First-principles data

DFT (r2SCAN) gives TbAuIn in P6̄2m, #189 a reflectance trough wavelength of 500 nm and a reflectance R(λ_dip) of 45 %.
r²SCAN+U predicts that Cr4OF11 in P1 has an elastic tensor component C11 of 103 GPa, an elastic tensor component C12 of 17.3 GPa, an elastic tensor component C13 of 14.7 GPa, an elastic tensor component C22 of 153 GPa, an elastic tensor component C23 of 47.9 GPa and an elastic tensor component C33 of 82.9 GPa.
DFT (r2SCAN) gives TlFe₂S₂ in Cmcm, #63 a hole effective mass along the c axis of 0.55 mₑ and a mh* (∥ a) of 13 mₑ.
DFT (r2SCAN) predicts that Ni₃P₂ in C2/m, #12 has a nearest-neighbour bond length d(Ni–P) of 2.25 Å.
r²SCAN+rVV10 predicts that Tl₂DyBiSe₄ in P2/m, #10 has an electron effective mass of 0.24 mₑ.
DFT (r2SCAN) gives Zr₂BiP in R3m, #160 a R(450 nm) of 49 %, a R(550 nm) of 52 %, a R(633 nm) of 52 % and a R(650 nm) of 51 %.
DFT (r2SCAN) gives Ba₃LaAl₂O₈ in P2/c, #13 an average volume per atom of 16.7 A^3/atom.
DFT (r2SCAN) gives Rh₇Zn in Fm3̄m, #225 a density of states at the Fermi level of 1.02 per eV per atom.
DFT (r2SCAN) predicts that Ti₃PdO in Cmcm, #63 has a ρλ along the worst axis of 23.9 ×10⁻¹⁶ Ω m².
r²SCAN+rVV10 predicts that Ra2MnAs2 in Ibam has a principal component of the electric field gradient at the radium site of -10.2 ×10²¹ V/m², an EFG asymmetry (Ra) of 0.26, a principal component of the electric field gradient at the manganese site of -0.89 ×10²¹ V/m², an EFG asymmetry (Mn) of 0.02, a magnitude of CQ(Mn) of 7.12 MHz and a Mn NQR frequency ν_NQR (highest line) of 2.14 MHz.
DFT (r2SCAN) gives RbInSn in P4/nmm, #129 a nearest-neighbour bond length d(In–Sn) of 3.04 Å and a nearest-neighbour bond length d(Rb–Sn) of 3.71 Å.
r²SCAN+rVV10 predicts that the 119Sn nuclear gamma resonance (NGR) spectrum of Ba₄SnTe₅ in I4/mmm, #139 has a tin isomer shift referenced to SnO₂ or CaSnO₃ of 3.73 mm/s, a Sn quadrupole splitting of 0.29 mm/s, a principal component of the electric field gradient at the tin site of -3.54 ×10²¹ V/m² and an EFG asymmetry (Sn) of 0.00.